Simulation summary

C10H14FeN4O12 in P-1, under 8 GPa pressure / HSE06 / total magnetic moment per atom: 0.10 μ_B/atom
Mn6In2N in P4/mmm / r²SCAN / theoretical density: 7.115 g/cm3 / mean distance to the closest neighbouring atom: 2.405 angstrom / a-axis lattice constant: 4.039 angstrom / length of lattice vector c: 8.202 angstrom / mean first-shell distance at the Mn site: 2.687 angstrom
FeNi4Cu3 in P4/mmm / MACE-MPA-0 (machine-learned potential) / B_0: 156 GPa
barium ozonide in C2/c, shear strain of +1.2% between the [001] and [010] directions / r²SCAN / density of states N(E) averaged over approximately E_F ± 0.4 eV: 0.616 states/eV per atom / strain energy E_s: 0.170 meV per atom / tangential stress: 0.258 GPa